Ca$_{2}$ZnAl (space group P4/mmm) by DFT-r2SCAN → enthalpy of formation -0.2 eV/atom
HfGe2 (space group Fddd) by DFT-r2SCAN → Hf 5d orbital occupancy per atom 3.2, normalized first moment of the occupied Hf 5d projected density of states about E$_{F}$ -2.55 eV, Ge 4s orbital occupancy per atom 1.4, normalized first moment of the occupied Ge 4s projected density of states about E$_{F}$ -8.47 eV, Ge 4p orbital occupancy per atom 2.7, normalized first moment of the occupied Ge 4p projected density of states about E$_{F}$ -3.45 eV
Y$_{2}$Ir$_{2}$Zn$_{15}$ (space group R$\bar{3}$m) by DFT-r2SCAN → yttrium 4d density of states at the Fermi energy per eV per yttrium atom 0.69, iridium 5d density of states at the Fermi energy per eV per iridium atom 0.48, zinc 3d density of states at the Fermi energy per eV per zinc atom 0.008
RhIr3Si2 (space group Pmc21) by DFT-r2SCAN → V/N 13 Å³/atom
BiAlS (space group C2/m) by r2SCAN+rVV10 → normalized first moment of the occupied S 3p projected density of states about E$_{F}$ -4.18 eV
CoSi$_{3}$P$_{3}$ (space group P2$_{1}$) by DFT-r2SCAN → average atomic basin volume of cobalt from Bader analysis 12.2 Å³, average atomic basin volume of silicon from Bader analysis 10.6 Å³, average atomic basin volume of phosphorus from Bader analysis 21.1 Å³
La$_{4}$InSnO (space group Cmcm) by DFT-r2SCAN → density of states at the Fermi level 0.82 per eV per atom
SrMg2Cd4 (space group I4/mmm) by DFT-r2SCAN → bare Drude plasma energy 4.91 eV, smallest principal value of unscreened ħω_p 4.73 eV, first (lowest) plasmon energy 8.73 eV, negative of the ratio of the real to the imaginary part of the permittivity at 633 nm 0.78, absorptance averaged over the solar spectrum in the opaque limit 27 %, luminous transmittance of a 10 nm thick film 18 %
V7W2Mo2 (space group C2/m) by DFT-r2SCAN → V 3d orbital occupancy per atom 3.9, normalized first moment of the occupied V 3d projected density of states about E$_{F}$ -1.52 eV, W 5d orbital occupancy per atom 5.1, normalized first moment of the occupied W 5d projected density of states about E$_{F}$ -2.29 eV, Mo 4d orbital occupancy per atom 5.4, normalized first moment of the occupied Mo 4d projected density of states about E$_{F}$ -2.21 eV
RbBiMnTe$_{3}$ (space group P2$_{1}$/m) by r2SCAN+rVV10 → enthalpy of formation -0.7 eV/atom
In$_{2}$GaCrCl$_{6}$ (space group R$\bar{3}$) by r2SCAN+U+rVV10 → ab-plane effective electron mass 2.1 mₑ, effective mass of electrons along the crystallographic c axis 14 mₑ
Pd$_{6}$Au$_{3}$Te (space group P2$_{1}$/m) by DFT-r2SCAN → resistivity–mean free path product along the worst axis 32.4 ×10⁻¹⁶ Ω m²
Ta$_{2}$Nb$_{2}$In (space group C2/m) by DFT-r2SCAN → Fermi-level density of states g(E$_{F}$) in the presence of SOC 0.91 per eV per atom
Cs$_{2}$LiLaI$_{6}$ (space group P$\bar{3}$m1) by r2SCAN+rVV10 → Cs 5p orbital occupancy per atom 6.0, band center ε_5p − E$_{VBM}$ of occupied Cs states -7.56 eV, La 5d orbital occupancy per atom 1.9, La 4f orbital occupancy per atom 0.2, band center ε_4f − E$_{VBM}$ of occupied La states -0.73 eV, I 5p orbital occupancy per atom 5.5
Ti$_{7}$Bi$_{2}$ (space group P$\bar{6}$2m) by DFT-r2SCAN → Ti 3d orbital occupancy per atom 3.0, normalized first moment of the occupied Ti 3d projected density of states about E$_{F}$ -1.39 eV, Bi 6s orbital occupancy per atom 1.6, normalized first moment of the occupied Bi 6s projected density of states about E$_{F}$ -11.96 eV, Bi 6p orbital occupancy per atom 3.9, normalized first moment of the occupied Bi 6p projected density of states about E$_{F}$ -3.69 eV
RhIrZn2 (space group Cm) by DFT-r2SCAN → V/N 14 Å³/atom